Computed values

Within HSE06 hybrid DFT, Zn3Mo2O9 (zinc molybdenum oxide) (P21/m) is found to have a theoretical min. direct gap of 4.58 eV.

Within HSE06 hybrid DFT, BeSiAsP (Cc) is found to have a theoretical min. direct gap of 1.69 eV.

Within HSE06 hybrid DFT, Ba4Pt3O9 (barium platinum oxide) (P1) is found to have a theoretical min. direct gap of 3.49 eV.

Co3Cr4(PO4)6 (P-1) was studied in HSE06 hybrid DFT, where its theoretical min. direct gap equals 3.98 eV.

Within HSE06 hybrid DFT, MgB12 (Fm-3m) is found to have a theoretical min. direct gap of 1.91 eV.

Within HSE06 hybrid DFT, KPbPS4 (Pnma) is found to have a theoretical min. direct gap of 3.28 eV.

Within HSE06+D3, CsCrO3F (Cc) is found to have a theoretical min. direct gap of 4.60 eV, a ρ_calc of 3.63 g/cc and an E_hull (compound itself excluded from the hull) of 68 meV per atom.

Within HSE06 hybrid DFT, Ca3Ac2Sn4 intermetallic (P21/c) is found to have a theoretical min. direct gap of 0.36 eV.

Ag2HgGeSe4 (I-42m) was studied in HSE06 hybrid DFT, where its theoretical min. direct gap equals 0.51 eV.

Within HSE06 hybrid DFT, trirutile Bi2MgO6 is found to have a theoretical min. direct gap of 1.21 eV, a ρ_calc of 7.91 g/cc and an E_hull (compound itself excluded from the hull) of 54 meV per atom. As measured, Bi2MgO6 (P42/mnm) has a band gap of 1.8 eV (approximate, n-type conducting).

Ga3SiCN3 (Pm) was studied in HSE06 hybrid DFT, where its theoretical min. direct gap equals 3.85 eV and its theoretical E_gap with SO coupling equals 3.84 eV.

Cd3BeSe4 (I-42m) was studied in HSE06 hybrid DFT, where its theoretical min. direct gap equals 2.02 eV, its ρ_calc equals 5.42 g/cc and its E_hull (compound itself excluded from the hull) equals 29 meV per atom.